Simulation summary

Task: estimate the scalar-relativistic ωB97M-V result for an isolated neutral Nb–Os atom pair (head-on impact, CM-frame energies, lowest electronic state obtained) (remark: not checked against measurements).
Answer: closest-approach distance at 300 eV 0.943 angstrom, closest-approach distance at 1000 eV 0.714 angstrom and closest-approach distance at 3000 eV 0.525 angstrom

Q: What does scalar-relativistic MP2 give for an isolated neutral Mo–W atom pair (head-on impact, CM-frame energies, lowest electronic state obtained) (remark: not checked against measurements; lacks spin-orbit coupling, which matters here; less sure, as one determinant describes the pair poorly; far from CCSD(T), as second order isn't enough)?
A: The closest-approach distance at 1 eV is 1.552 angstrom, the closest-approach distance at 3 eV is 1.533 angstrom, the closest-approach distance at 10 eV is 1.470 angstrom and the closest-approach distance at 30 eV is 1.338 angstrom.

Task: estimate the scalar-relativistic MP2 result for an isolated neutral Nb–Au atom pair (head-on impact, CM-frame energies, lowest electronic state obtained) (remark: not checked against measurements).
Answer: closest-approach distance at 1 eV 1.920 angstrom, closest-approach distance at 3 eV 1.840 angstrom, closest-approach distance at 10 eV 1.669 angstrom, closest-approach distance at 30 eV 1.457 angstrom, closest-approach distance at 100 eV 1.199 angstrom and closest-approach distance at 300 eV 0.966 angstrom

Q: What does scalar-relativistic PBE0 give for an isolated neutral F–Cs atom pair (head-on impact, CM-frame energies, lowest electronic state obtained) (remark: not checked against measurements)?
A: The closest-approach distance at 1000 eV is 0.4927 angstrom and the closest-approach distance at 3000 eV is 0.3252 angstrom.

Task: estimate the scalar-relativistic Hartree-Fock result for an isolated neutral Ti–La atom pair (head-on impact, CM-frame energies, lowest electronic state obtained) (remark: not checked against measurements).
Answer: closest-approach distance at 3000 eV 0.4347 angstrom

Q: What does scalar-relativistic PBE0 give for an isolated neutral Rh–Re atom pair (head-on impact, CM-frame energies, lowest electronic state obtained) (remark: not checked against measurements)?
A: The closest-approach distance at 300 eV is 0.951 angstrom, the closest-approach distance at 1000 eV is 0.725 angstrom and the closest-approach distance at 3000 eV is 0.533 angstrom.

Task: estimate the scalar-relativistic Hartree-Fock result for an isolated neutral Ni–Pd atom pair (head-on impact, CM-frame energies, lowest electronic state obtained) (remark: not checked against measurements).
Answer: closest-approach distance at 1000 eV 0.607 angstrom and closest-approach distance at 3000 eV 0.4356 angstrom

Q: What does scalar-relativistic ωB97M-V give for an isolated neutral C–Cl atom pair (head-on impact, CM-frame energies, lowest electronic state obtained) (remark: not checked against measurements)?
A: The closest-approach distance at 1000 eV is 0.308 angstrom and the closest-approach distance at 3000 eV is 0.1786 angstrom.

Q: What does scalar-relativistic CCSD(T) give for an isolated pair of neutral H and N atoms (lowest electronic state found, head-on collision, by centre-of-mass energy) (remark: not checked against measurements)?
A: The closest-approach distance at 1 eV is 0.711 angstrom, the closest-approach distance at 3 eV is 0.668 angstrom, the closest-approach distance at 10 eV is 0.575 angstrom, the closest-approach distance at 30 eV is 0.4499 angstrom, the closest-approach distance at 100 eV is 0.2934 angstrom and the closest-approach distance at 300 eV is 0.1627 angstrom.

Q: What does scalar-relativistic Hartree-Fock give for an isolated pair of neutral V and Br atoms (lowest electronic state found, head-on collision, by centre-of-mass energy) (remark: not checked against measurements)?
A: The closest-approach distance at 1000 eV is 0.551 angstrom and the closest-approach distance at 3000 eV is 0.3844 angstrom.

Q: What does scalar-relativistic PBE0 give for an isolated neutral Na–Rb atom pair (head-on impact, CM-frame energies, lowest electronic state obtained) (remark: not checked against measurements)?
A: The closest-approach distance at 1000 eV is 0.4725 angstrom and the closest-approach distance at 3000 eV is 0.3086 angstrom.

Task: estimate the scalar-relativistic MP2 result for an isolated neutral Li–Pt atom pair (head-on impact, CM-frame energies, lowest electronic state obtained) (remark: not checked against measurements).
Answer: closest-approach distance at 300 eV 0.538 angstrom, closest-approach distance at 1000 eV 0.355 angstrom and closest-approach distance at 3000 eV 0.2224 angstrom

Q: What does scalar-relativistic ωB97M-V give for an isolated neutral B–I atom pair (head-on impact, CM-frame energies, lowest electronic state obtained) (remark: not checked against measurements)?
A: The closest-approach distance at 1 eV is 1.576 angstrom, the closest-approach distance at 3 eV is 1.510 angstrom, the closest-approach distance at 10 eV is 1.363 angstrom, the closest-approach distance at 30 eV is 1.158 angstrom, the closest-approach distance at 100 eV is 0.874 angstrom and the closest-approach distance at 300 eV is 0.631 angstrom.

Task: estimate the scalar-relativistic LDA result for an isolated neutral Mo–Ta atom pair (head-on impact, CM-frame energies, lowest electronic state obtained) (remark: not checked against measurements).
Answer: closest-approach distance at 300 eV 0.929 angstrom, closest-approach distance at 1000 eV 0.704 angstrom and closest-approach distance at 3000 eV 0.520 angstrom

Task: estimate the scalar-relativistic PBE0 result for an isolated neutral Mg–Kr atom pair (head-on impact, CM-frame energies, lowest electronic state obtained) (remark: not checked against measurements).
Answer: closest-approach distance at 1000 eV 0.4822 angstrom and closest-approach distance at 3000 eV 0.3152 angstrom

Task: estimate the scalar-relativistic Hartree-Fock result for an isolated neutral Ni–Hf atom pair (head-on impact, CM-frame energies, lowest electronic state obtained) (remark: not checked against measurements; lacks spin-orbit coupling, which matters here).
Answer: closest-approach distance at 10 eV 1.615 angstrom, closest-approach distance at 30 eV 1.315 angstrom and closest-approach distance at 100 eV 1.058 angstrom

Q: What does scalar-relativistic Hartree-Fock give for an isolated neutral Co–Pd atom pair (head-on impact, CM-frame energies, lowest electronic state obtained) (remark: not checked against measurements)?
A: The closest-approach distance at 3 eV is 1.834 angstrom, the closest-approach distance at 10 eV is 1.595 angstrom, the closest-approach distance at 30 eV is 1.335 angstrom, the closest-approach distance at 100 eV is 1.049 angstrom, the closest-approach distance at 300 eV is 0.815 angstrom and the closest-approach distance at 1000 eV is 0.605 angstrom.

Q: What does scalar-relativistic MP2 give for an isolated neutral Y–Bi atom pair (head-on impact, CM-frame energies, lowest electronic state obtained) (remark: not checked against measurements; lacks spin-orbit coupling, which matters here; less sure, as one determinant describes the pair poorly)?
A: The closest-approach distance at 10 eV is 1.865 angstrom.

Q: What does scalar-relativistic r²SCAN give for an isolated pair of neutral Mo and Lu atoms (lowest electronic state found, head-on collision, by centre-of-mass energy) (remark: not checked against measurements)?
A: The closest-approach distance at 1000 eV is 0.699 angstrom and the closest-approach distance at 3000 eV is 0.518 angstrom.

Q: What does scalar-relativistic MP2 give for an isolated neutral F–La atom pair (head-on impact, CM-frame energies, lowest electronic state obtained) (remark: not checked against measurements)?
A: The closest-approach distance at 1000 eV is 0.492 angstrom.

Q: What does scalar-relativistic Hartree-Fock give for an isolated neutral Ca–Hg atom pair (head-on impact, CM-frame energies, lowest electronic state obtained) (remark: not checked against measurements)?
A: The closest-approach distance at 1 eV is 2.756 angstrom, the closest-approach distance at 3 eV is 2.279 angstrom, the closest-approach distance at 10 eV is 1.836 angstrom, the closest-approach distance at 30 eV is 1.478 angstrom, the closest-approach distance at 100 eV is 1.139 angstrom and the closest-approach distance at 300 eV is 0.877 angstrom.

Task: estimate the scalar-relativistic LDA result for an isolated neutral As–La atom pair (head-on impact, CM-frame energies, lowest electronic state obtained) (remark: not checked against measurements).
Answer: closest-approach distance at 1 eV 1.880 angstrom, closest-approach distance at 3 eV 1.820 angstrom, closest-approach distance at 10 eV 1.675 angstrom, closest-approach distance at 30 eV 1.469 angstrom, closest-approach distance at 100 eV 1.183 angstrom and closest-approach distance at 300 eV 0.917 angstrom

Task: estimate the scalar-relativistic r²SCAN result for an isolated neutral Cl–As atom pair (head-on impact, CM-frame energies, lowest electronic state obtained) (remark: not checked against measurements).
Answer: closest-approach distance at 1000 eV 0.516 angstrom and closest-approach distance at 3000 eV 0.3422 angstrom

Task: estimate the scalar-relativistic Hartree-Fock result for an isolated pair of neutral Hf and Ir atoms (lowest electronic state found, head-on collision, by centre-of-mass energy) (remark: not checked against measurements; lacks spin-orbit coupling, which matters here).
Answer: closest-approach distance at 1 eV 1.893 angstrom, closest-approach distance at 3 eV 1.797 angstrom, closest-approach distance at 10 eV 1.627 angstrom, closest-approach distance at 30 eV 1.435 angstrom and closest-approach distance at 100 eV 1.201 angstrom